First-principles data

Crystal, Space group, System, Method, Remark, Result
intermetallic MnCu₂Zn₆, No. 12, "(001) face, d_slab = 11.3 Å", HSE06, not the ground state; doubtful, spin polarisation near the Fermi level -10.21 %
barium lanthanum copper sulfide BaLaCuS₃, No. 11, "(010) face, d_slab = 8.1 Å", r2SCAN, -, surface energy 0.73 J/m2
Fe₂GeO₅, No. 63, "(001) face, d_slab = 14.2 Å", r2SCAN+rVV10, -, ionization potential 6.47 eV
rubidium lithium fluoride RbLi₂F₃, No. 139, -, PET-MAD-S 1.6 (machine-learned potential), -, volume 12.1 Å³/atom